First-principles data

formula & system & theory & remark & quadrupole coupling C_Q of ¹¹⁵In [MHz] \\
\hline
amorphous InGaZnO4 of low density (5.53 g/cm³) & In atom (bonded to 5 O; 3.86 Å from the defect) at interstitial H (charge -1; as a hydroxyl; nearest metals Ga at 2.4 Å, Zn at 2.5 Å, In at 3.1 Å, Ga at 3.4 Å and Zn at 3.6 Å) & LAK on r²SCAN geometries & such values missed their lab check, which had only other elements; a learned potential made the glass; metals trap two of the electrons, and in HSE06 such forms are almost never as stable as charge +1; includes a lasting rearrangement of the glass & -247 \\